Simulation summary

At the DFT-r2SCAN level, GdCoSi (P4/nmm) shows a magnetic moment of 0.0 μB per atom.

At the DFT-r2SCAN level, NaS₅Sc₄ (R-3m) shows a magnetic moment of 0.0 μB per atom.

According to DFT-r2SCAN, a dilute Al impurity in V$_4$SiC$_2$ (Cmcm) has a solution energy of Al of -0.20 eV, a solution energy of Al referenced to its chemical potential at saturation of 0.46 eV and a relaxation volume of the Al solute of 2.4 Å³.

According to r²SCAN+U, triclinic copper tungstate has a compression modulus of 125 GPa. In the lab, CuWO4 (P-1) shows a bulk modulus of 139 GPa.

According to DFT-r2SCAN, a (210)-oriented ordered TlTe$_{0.5}$S$_{1.5}$ surface (Pnma) has a surface energy per unit area of 0.1 J/m2.

At the DFT-r2SCAN level, the (210) surface of tetragonal Mo5Si3 (I4/mcm) shows a surface energy per unit area of 2.6 J/m2.

According to an optimally tuned hybrid with spin-orbit coupling, La2Be2GeO7 (P-421m) has a calculated E$_g$ of 6.9 eV.

At the DFT-r2SCAN level, a (101)-oriented Ti$_4$InN surface (C2/m) shows an E$_{vac}$ − E$_F$ of 3.7 eV.

According to DFT-r2SCAN, YTiSbO$_6$ (Pna2$_1$) has a volume of 12 A^3/atom.

According to DFT-r2SCAN, a (112)-oriented Ho$_5$ZnIn$_4$ surface (P4/mmm) has an E$_{vac}$ − E$_F$ of 3.7 eV.

At the DFT-r2SCAN level, interstitial C in Ta5Al3C (P63/mcm) shows an E$_b$ of one added C atom of -1.26 eV, an excess volume of the cell with one added C atom over the pristine cell of 6.3 Å³ and a change in total magnetic moment of the cell on adding one C atom of 0.00 μ_B.

According to DFT-HSE06, potassium tetrafluoropalladate(II) (C2/m) has a calculated E$_g$^dir of 4.46 eV and a calculated band gap including spin-orbit coupling of 4.29 eV.

According to r²SCAN+U, MnBO3 (C2/c) has a compression modulus of 160 GPa.

According to r²SCAN+rVV10, a (041)-oriented TiNb$_2$C surface (Cmmm) has an E$_{vac}$ − E$_F$ of 3.4 eV.

At the DFT-r2SCAN level, interstitial He (He$_\text{i}$) in HfTaC$_2$ (R$\bar{3}$m) shows an E$_b$ of one added He atom of -5.14 eV, an excess volume of the cell with one added He atom over the pristine cell of 5.2 Å³ and a change in total magnetic moment of the cell on adding one He atom of 0.00 μ_B.

According to RPA on RPBE's orbitals, for r²SCAN's lowest face, ScZr$_3$Sb$_2$ (P4mm) has an E$_{surf}$ (RPA) of 1.29 J/m2.